According to PBE, a (100)-oriented TiNiSi$_{2}$ surface in Pmn2$_{1}$ (5.7 Å slab) has a work function φ of 4.42 eV.
According to WC, the point defect P$_\text{Te}$ (5-fold site) in a sheet of LaTe$_{3}$ (substitution level 1/24) (remark: doubtful) has a work function φ of 5.31 eV.
According to PBEsol, a sheet of CuZnAsBr in R3m (4 layers) (remark: doubtful) has a work function φ of 4.98 eV.
According to r2SCAN, a (110)-oriented antifluorite Be$_{2}$B surface in Fm-3m (9.7 Å slab) has a work function φ of 4.83 eV.
At the LDA level, the point defect V$_\text{Se}^{0}$ in a sheet of PdSeO$_{3}$ (simulation box of 20 atoms) (remark: doubtful) shows a work function φ of 5.93 eV.
According to r2SCAN, a (10-10)-oriented MoAl$_{5}$ surface in P6$_{3}$22 (4.3 Å slab) has a work function φ of 4.48 eV.
At the PBEsol level, a (001)-oriented MoFe$_{2}$B$_{4}$ surface in Immm (12.5 Å slab) shows a work function φ of 4.69 eV.
At the PBE level, a (111)-oriented surface of awaruite (Ni$_{3}$Fe) (4.0 Å slab) shows a work function φ of 5.01 eV.
According to PBEsol, a (11-20)-oriented TaC surface in P6$_{3}$/mmc (5.6 Å slab) has a work function φ of 4.13 eV. As measured, TaC (Fm-3m) has a work function of 3.93 eV (298 K).
According to r2SCAN, a (11-20)-oriented Ag$_{2}$CuIn surface in P3m1 (8.9 Å slab) has a work function φ of 4.21 eV.
At the PBE level, a (110)-oriented AlGaAs$_{2}$ surface in P4/mmm (10.7 Å slab) shows a work function φ of 4.70 eV.
At the PW91 level, a (001)-oriented NbIrSi surface in Pnma (10.9 Å slab) shows a work function φ of 4.32 eV.